DFT results

Compound	Symmetry	Method	Arithmetic mean of the Voigt and Reuss shear moduli [GPa]	Young's modulus (Voigt–Reuss–Hill average) [GPa]	Elastic modulus C11 [GPa]	Elastic modulus C12 [GPa]	Elastic modulus C13 [GPa]	Elastic modulus C33 [GPa]
PdWGe	P6̄2m	MACE-MPA-0 (machine-learned potential)	65.75	181.7	327.4	201.7	238.2	287.2
BiSb	R3m	DFT (PBE)	17.22	43.79	77.94	23.71	19.80	32.42